First-principles data

Calculations on a single Bi adatom on Ir(100) with transition-state theory on RPBE with r2SCAN+rVV10's prefactor (remark: the same calculation in r2SCAN+rVV10 missed its lab check on barriers) yield a surface-diffusion hop rate per path, lowest-barrier direction, 25 °C of 0.0046 s⁻¹, a surface-diffusion hop rate per path, lowest-barrier direction, 100 °C of 3.9 s⁻¹, a surface-diffusion hop rate per path, lowest-barrier direction, 250 °C of 8600 s⁻¹ and a surface-diffusion hop rate per path, lowest-barrier direction, 400 °C of 610000 s⁻¹.

Calculations on a shorted thin-film capacitor of wurtzite-structured Al0.75Y0.25N(0001) with Hf-terminated HfN(111) as top and bottom electrodes (8 cation layers thick, ordered alloy with zigzag minority-cation chains, rock-salt HfN strained to match the film, abrupt single-domain model, interface with the polarization pointing away from it) with r2SCAN+rVV10 (remark: not checked against measurements) yield a film–electrode spacing, measured from the outermost cations to the first electrode plane of 2.66 Å, a buckling of the first electrode layer of 0.07 Å, a net Bader charge on the half of the electrode adjacent to the interface of 4.50 e/nm², a mean N Bader charge (outermost N sites of the film) of -2.16 e and a Δz_max of the film's N beyond its outermost cations of 0.65 Å.

With HISS, we obtain for interstitial O in amorphous InGaZnO4 (at a site where it rests at charge 0 as a peroxide ion, with O bonded to Ga at 1.87 Å, Zn at 2.24 Å, and O bonded to Zn at 2.02 Å, Zn at 2.17 Å, In at 2.31 Å) (remark: a learned potential made the glass; not checked against measurements, and a related check on crystals missed; a single hole may be bound too weakly; one site in one model) a (-1/-2) CTL below the CBM of 1.78 eV and a (-1/-2) CTL above the VBM of 1.77 eV.

Calculations on an O atom (bonded to 2 Ga and 1 Zn; to 3 Ga without the defect; 3.12 Å from the defect) at an O vacancy (charge +2; the missing O was bonded to 2 Ga and 1 Zn; nearest metals Zn at 2.2 Å, Ga at 2.4 Å, Ga at 2.9 Å, Zn at 3.3 Å and Ga at 3.3 Å) in Ga-Zn-O in the amorphous phase (Ga:Zn at. ratio 5:1) with HSE06 on r2SCAN geometries (remark: such values missed their lab check; a learned potential made the glass; includes a lasting rearrangement of the glass) yield a C_Q(¹⁷O) of 6.12 MHz.

With ωB97X-D3(BJ), we obtain for the transition state of the gas-phase reaction HfCp2Cl2 + Si(OSiH3)3 → HfCp2Cl + SiCl(OSiH3)3 (doublet path; second reactant: a molecular model of an E′ centre, which is a threefold Si with an unpaired electron; surface modeled: silica) an unsigned imaginary frequency νi of 349 cm⁻¹, a Hf–Si bond length (additional bond between the reactants) of 4.00 Å, a Mayer bond index of the additional Hf–Si bond joining the two reactants of 0.17, a Cl–Si bond length (additional bond between the reactants) of 2.91 Å, a Mayer bond index of the additional Cl–Si bond joining the two reactants of 0.18 and a net Hirshfeld charge on the first reactant moiety of 0.13 e.

With r2SCAN, we obtain for an In atom (bonded to 6 O; to 5 O without the defect; 2.82 Å from the defect) at interstitial H (charge +1; as a hydroxyl; nearest metals In at 2.6 Å, In at 2.6 Å, In at 2.6 Å, In at 2.7 Å and In at 2.8 Å) in amorphous In2O3 (remark: such values missed their lab check, which had only other elements; a learned potential made the glass) a ¹¹⁵In quadrupolar coupling constant C_Q of 203 MHz and an asymmetry parameter η of the electric field gradient tensor of 0.76.

With r2SCAN+rVV10, we obtain for Zn-substituted wurtzite CaO (1 Zn replacing Ca, 16 formula units) (at zero stress) (remark: not checked against measurements; the wurtzite cell's phonons weren't tested) a ΔE relative to the rocksalt (B1) structure of 218.7 meV per formula unit.

With r2SCAN+rVV10//rev-vdW-DF2, we obtain for the reaction Al(C2H5)3I* + Cu* → Al(C2H5)2I* + Cu(C2H5)* on Al/Cu-terminated θ-CuAl2(101) (remark: the same calculation in rev-vdW-DF2 missed its lab check; a lower path, on which other bonds change too, may exist; only an estimate, as no saddle converged) an activation barrier with respect to the separately adsorbed reactants of 0.54 eV.

With PBEsol on rescaled r2SCAN geometries, we obtain for a free-standing 0.87 nm thick (111) film of TiSi2 (space group Fddd) (with a the shortest axis and c the longest, 14 atomic layers, both faces Si-terminated and cut 0.28 Å above the next Si layer, with 4.4 N atoms/nm² adsorbed in an ordered layer on the top face, 300 K, current along [10-1]) (remark: not checked against measurements) a conductance per unit width in the ballistic limit of 3.97 G₀/nm, a conductance per unit cross-section in the ballistic limit of 0.356 ×10¹⁵ S/m², a Sharvin conductance per unit area relative to the bulk value of 0.608 and a ratio of electrical conductivity to that of the bulk for a common constant relaxation time of 0.239.

Calculations on a C atom (bonded to 2 F, and to 2 Cu of the surface) of intact adsorbed CF2 on pristine copper (111) substrate (coverage = 1.14/nm2) with RPBE ΔSCF on r2SCAN+rVV10 geometries (remark: its lab check passed, but had no case like this) yield a C 1s binding energy (referenced to the Fermi level, calibrated to one measured line) of 286.35 eV.

Calculations on a Zn atom (with a share of the trapped electrons; neighbours O at 1.94, 2.00 and 2.09 Å; nearest metal Ga at 2.40 Å; 4.02 Å from the defect) at interstitial H (charge -1; as a hydroxyl; nearest metals Zn at 2.2 Å, Zn at 2.4 Å, Zn at 2.5 Å, Zn at 2.6 Å and Zn at 2.7 Å) in Ga-Zn-O in the amorphous phase (Ga:Zn at. ratio 1:2) with r2SCAN (remark: such values missed their lab check; a learned potential made the glass; metals trap two of the electrons, and in HSE06 such forms are almost never as stable as charge +1; includes a lasting rearrangement of the glass) yield a QCC C_Q for Zn-67 of -19.0 MHz and an asymmetry parameter η of the electric field gradient tensor of 0.29.

With HSE06, we obtain for O vacancy with added F near the amorphous La2O3/amorphous SiO2 interface (at a depth of 1.8 Å in amorphous La2O3 from interface 1) (remark: one site in one model; a metastable level; the glass itself may hold the carrier; includes a wider rearrangement of the stack; this method missed its lab check) a thermodynamic charge-state transition energy (+2/+1) measured from the valence band top of amorphous La2O3 of 0.89 eV and a thermodynamic charge-state transition energy (+1/0) measured from the valence band top of amorphous La2O3 of 4.34 eV.